Within r²SCAN, Pd3B (Pnma) is found to have an average volume of palladium atoms by Bader partitioning of 14.7 Å^3 and an average volume of boron atoms by Bader partitioning of 6.7 Å^3.

Within r²SCAN, Ti₈Bi₂Te (C2/m) is found to have an average volume of titanium atoms by Bader partitioning of 15.1 Å^3, an average volume of bismuth atoms by Bader partitioning of 29.1 Å^3 and an average volume of tellurium atoms by Bader partitioning of 27.4 Å^3.

Sc3TiRh4 (P4/mmm) was studied in r²SCAN, where its average volume of scandium atoms by Bader partitioning equals 10.1 Å^3, its average volume of titanium atoms by Bader partitioning equals 9.6 Å^3 and its average volume of rhodium atoms by Bader partitioning equals 22.3 Å^3.

Within r2SCAN+rVV10, C₈H₅NO₆ (C2/c) is found to have an average volume of carbon atoms by Bader partitioning of 9.2 Å^3, an average volume of hydrogen atoms by Bader partitioning of 4.1 Å^3, an average volume of oxygen atoms by Bader partitioning of 15.7 Å^3 and an average volume of nitrogen atoms by Bader partitioning of 5.7 Å^3.

BaSrSnSe₄ (Ama2) was studied in r2SCAN+rVV10, where its average volume of barium atoms by Bader partitioning equals 27.2 Å^3, its average volume of strontium atoms by Bader partitioning equals 21.4 Å^3, its average volume of tin atoms by Bader partitioning equals 20.1 Å^3 and its average volume of selenium atoms by Bader partitioning equals 38.7 Å^3.

La2Ni (C2/m) was studied in r²SCAN, where its average volume of lanthanum atoms by Bader partitioning equals 30.3 Å^3 and its average volume of nickel atoms by Bader partitioning equals 24.0 Å^3.

Mn₂CuAl₃ (Cmmm) was studied in r²SCAN, where its average volume of manganese atoms by Bader partitioning equals 15.5 Å^3, its average volume of copper atoms by Bader partitioning equals 16.8 Å^3 and its average volume of aluminum atoms by Bader partitioning equals 11.1 Å^3.

Within r²SCAN, Sc₂Rh₃Si₅ (C2/c) is found to have an average volume of scandium atoms by Bader partitioning of 11.3 Å^3, an average volume of rhodium atoms by Bader partitioning of 20.2 Å^3 and an average volume of silicon atoms by Bader partitioning of 14.1 Å^3.

Within r2SCAN+rVV10, KLi₂Tl₃I₆ (C2/m) is found to have an average volume of potassium atoms by Bader partitioning of 21.4 Å^3, an average volume of lithium atoms by Bader partitioning of 4.6 Å^3, an average volume of thallium atoms by Bader partitioning of 33.9 Å^3 and an average volume of iodine atoms by Bader partitioning of 51.7 Å^3.

Within r2SCAN+rVV10, Rb₂ZnSnTe₄ (I4̄2m) is found to have an average volume of rubidium atoms by Bader partitioning of 26.9 Å^3, an average volume of zinc atoms by Bader partitioning of 17.0 Å^3, an average volume of tin atoms by Bader partitioning of 24.5 Å^3 and an average volume of tellurium atoms by Bader partitioning of 45.4 Å^3.

Mg₆Pd₅As (Immm) was studied in r²SCAN, where its average volume of magnesium atoms by Bader partitioning equals 5.6 Å^3, its average volume of palladium atoms by Bader partitioning equals 26.4 Å^3 and its average volume of arsenic atoms by Bader partitioning equals 28.4 Å^3.

Within r²SCAN, Ba₄Ag (P4/nbm) is found to have an average volume of barium atoms by Bader partitioning of 54.2 Å^3 and an average volume of silver atoms by Bader partitioning of 53.4 Å^3.

ScTi₅C₆ (C2/m) was studied in r²SCAN, where its average volume of scandium atoms by Bader partitioning equals 8.4 Å^3, its average volume of titanium atoms by Bader partitioning equals 7.9 Å^3 and its average volume of carbon atoms by Bader partitioning equals 13.0 Å^3.

MgCo6P4 (P-6m2) was studied in r²SCAN, where its average volume of magnesium atoms by Bader partitioning equals 5.2 Å^3, its average volume of cobalt atoms by Bader partitioning equals 10.2 Å^3 and its average volume of phosphorus atoms by Bader partitioning equals 14.1 Å^3.

Ba₂RhCu (P6₃/mmc) was studied in r2SCAN+rVV10, where its average volume of barium atoms by Bader partitioning equals 45.0 Å^3, its average volume of rhodium atoms by Bader partitioning equals 28.0 Å^3 and its average volume of copper atoms by Bader partitioning equals 19.7 Å^3.

Ba₂PdPoO₆ (Fm3̄m) was studied in r²SCAN, where its average volume of barium atoms by Bader partitioning equals 22.5 Å^3, its average volume of palladium atoms by Bader partitioning equals 11.2 Å^3, its average volume of polonium atoms by Bader partitioning equals 13.4 Å^3 and its average volume of oxygen atoms by Bader partitioning equals 13.0 Å^3.